compound & space group & system & method & remark & result \\
\hline
ordered PbCd$_{3}$Se$_{2}$Te$_{1.5}$S$_{0.5}$ & Fmm2, No. 42 & - & PET-OMat-S (machine-learned potential) & - & frequency of the highest optical mode at Γ in the computed cell 240.3 1/cm \\
Zr$_{4}$InGe & P4/mcc, No. 124 & neutral Zr vacancy, 24-atom supercell, referenced to the pure elements & hybrid DFT (HSE06) & doubtful: it includes the strain energy of another functional's geometry & E$_{form}$ 3.45 eV \\